Simulation summary

crystal  functional  remark  result
gas-phase reaction [InI]2 → 2 InI  CCSD(T)//PBE0-D3(BJ)  -  dissociation enthalpy at 298 K 80.3 kJ mol⁻¹
gas-phase reaction Al2Me6 → 2 AlMe3  ωB97M(2)//PBE0-D3(BJ)  -  dissociation enthalpy at 298 K 82.4 kJ mol⁻¹
gas-phase reaction [GaMe2(OH)]2 → 2 GaMe2(OH)  ωB97M(2)//PBE0-D3(BJ)  not checked against measurements  dissociation enthalpy at 298 K 176.8 kJ mol⁻¹
the gas-phase reaction [Ir(CO)4]2 → 2 Ir(CO)4  PBE0-D3(BJ)  not checked against measurements; the dimer is a loose pair  dissociation enthalpy at 298 K 180.0 kJ mol⁻¹; reaction entropy ΔSr (298 K, 1 bar) 195 J/(mol K)
gas-phase reaction [AlI3]2 → 2 AlI3  ωB97M-V//PBE0-D3(BJ)  -  dissociation enthalpy at 298 K 105.1 kJ mol⁻¹; ΔGr at 298 K and 1 bar 52 kJ mol⁻¹; ΔGr at 500 K and 1 bar 11 kJ mol⁻¹; ΔGr at 700 K and 1 bar -30 kJ mol⁻¹
gas-phase reaction [InMe2I]2 → 2 InMe2I  CCSD(T)//PBE0-D3(BJ)  -  dissociation enthalpy at 298 K 116.2 kJ mol⁻¹
gas-phase reaction [Zn(iPr)2]2 → 2 Zn(iPr)2  r2SCAN-D4//PBE0-D3(BJ)  not checked against measurements; the dimer is a loose pair  dissociation enthalpy at 298 K 36.8 kJ mol⁻¹
gas-phase reaction [InCl2(OEt)]2 → 2 InCl2(OEt)  ωB97M-V//PBE0-D3(BJ)  not checked against measurements  dissociation enthalpy at 298 K 245.7 kJ mol⁻¹; ΔGr at 298 K and 1 bar 183 kJ mol⁻¹; ΔGr at 500 K and 1 bar 138 kJ mol⁻¹; ΔGr at 700 K and 1 bar 94 kJ mol⁻¹
gas-phase reaction [B(iBu)3]2 → 2 B(iBu)3  PBE0-D3(BJ)  not checked against measurements; the dimer is a loose pair  dissociation enthalpy at 298 K 28.8 kJ mol⁻¹; reaction entropy ΔSr (298 K, 1 bar) 179 J/(mol K)
gas-phase reaction [B(NH2)3]2 → 2 B(NH2)3  PBE0-D3(BJ)  not checked against measurements; the dimer is a loose pair  dissociation enthalpy at 298 K 16.9 kJ mol⁻¹; reaction entropy ΔSr (298 K, 1 bar) 153 J/(mol K)
gas-phase reaction [HfH4]2 → 2 HfH4  ωB97M(2)//PBE0-D3(BJ)  not checked against measurements  dissociation enthalpy at 298 K 173.3 kJ mol⁻¹
gas-phase reaction [GaMe2Br]2 → 2 GaMe2Br  r2SCAN-D4//PBE0-D3(BJ)  -  dissociation enthalpy at 298 K 102.7 kJ mol⁻¹
gas-phase reaction [Sr(OH)2]2 → 2 Sr(OH)2  ωB97M-V//PBE0-D3(BJ)  not checked against measurements  dissociation enthalpy at 298 K 248.8 kJ mol⁻¹; ΔGr at 298 K and 1 bar 204 kJ mol⁻¹; ΔGr at 500 K and 1 bar 172 kJ mol⁻¹; ΔGr at 700 K and 1 bar 142 kJ mol⁻¹
gas-phase reaction [Hf(NMe2)4]2 → 2 Hf(NMe2)4  PBE0-D3(BJ)  not checked against measurements  dissociation enthalpy at 298 K 53.2 kJ mol⁻¹; reaction entropy ΔSr (298 K, 1 bar) 284 J/(mol K)
gas-phase reaction Rh2Cl2(PF3)4 → 2 RhCl(PF3)2  PBE0-D3(BJ)  not checked against measurements  enthalpy of dissociation at 298 K 223.7 kJ mol⁻¹; reaction entropy ΔS at T = 298 K and p = 1 bar 194 J/(mol K)
gas-phase reaction [ZnMe(NEt2)]2 → 2 ZnMe(NEt2)  ωB97M-V//PBE0-D3(BJ)  not checked against measurements  dissociation enthalpy at 298 K 117.9 kJ mol⁻¹; ΔGr at 298 K and 1 bar 61 kJ mol⁻¹; ΔGr at 500 K and 1 bar 20 kJ mol⁻¹; ΔGr at 700 K and 1 bar -20 kJ mol⁻¹
the gas-phase reaction [B(vinyl)3]2 → 2 B(vinyl)3  PBE0-D3(BJ)  not checked against measurements; the dimer is a loose pair  dissociation enthalpy at 298 K 16.8 kJ mol⁻¹; reaction entropy ΔSr (298 K, 1 bar) 148 J/(mol K)
gas-phase reaction [BCl2(OtBu)]2 → 2 BCl2(OtBu)  PBE0-D3(BJ)  not checked against measurements  dissociation enthalpy at 298 K 45.5 kJ mol⁻¹; reaction entropy ΔSr (298 K, 1 bar) 229 J/(mol K)
gas-phase reaction [GaH2I]2 → 2 GaH2I  ωB97M(2)//PBE0-D3(BJ)  not checked against measurements  dissociation enthalpy at 298 K 92.8 kJ mol⁻¹
the gas-phase reaction [InCl2(OH)]2 → 2 InCl2(OH)  r2SCAN-D4//PBE0-D3(BJ)  not checked against measurements  dissociation enthalpy at 298 K 219.3 kJ mol⁻¹
gas-phase reaction [Mo(NH2)5]2 → 2 Mo(NH2)5  PBE0-D3(BJ)  not checked against measurements; a ground state's spin is unsure  dissociation enthalpy at 298 K 54.3 kJ mol⁻¹; reaction entropy ΔSr (298 K, 1 bar) 213 J/(mol K)
gas-phase reaction [Ag(OEt)]2 → 2 Ag(OEt)  PBE0-D3(BJ)  not checked against measurements  dissociation enthalpy at 298 K 166.2 kJ mol⁻¹; reaction entropy ΔSr (298 K, 1 bar) 187 J/(mol K)
gas-phase reaction Sc2Cp4Cl2 → 2 ScCp2Cl  PBE0-D3(BJ)  not checked against measurements  enthalpy of dissociation at 298 K 157.4 kJ mol⁻¹; reaction entropy ΔS at T = 298 K and p = 1 bar 231 J/(mol K)
the gas-phase reaction [Li(OiPr)]2 → 2 Li(OiPr)  r2SCAN-D4//PBE0-D3(BJ)  not checked against measurements  dissociation enthalpy at 298 K 236.7 kJ mol⁻¹